compound, symmetry, theory, onset of direct absorption at 1 per μm [eV], calculated onset above band gap [eV], onset of direct absorption at 10 per μm [eV], direct absorption at 589 nm [per μm], efficiency of an ideal solar cell 0.5 μm thick by direct absorption [%]
C12H10Na2O6P2, C2/c, r2SCAN+rVV10 shifted to the HSE06 gap, 4.04, 0.03, 4.06, 0.00, 0.0
HgC2NH8Br3, P21/m, r2SCAN+rVV10 shifted to the HSE06 gap, 3.93, 0.10, 4.12, 0.00, 0.1
RbGeON, Pca21, r2SCAN shifted to the HSE06 gap, 4.71, 0.42, 5.25, 0.00, 0.0
K3NpO4(OH)2·2H2O, P21/c, r2SCAN shifted to the HSE06 gap, 4.63, 0.92, 4.80, 0.00, 0.1